[r²SCAN+rVV10+SOC] Sc3Pt7Si4 (P-1, triclinic), Hf_Sc (16-fold site), substitution level 1/6 (remark: doubtful: it includes the strain energy of another functional's geometry): substitution energy E_sub = 0.96 eV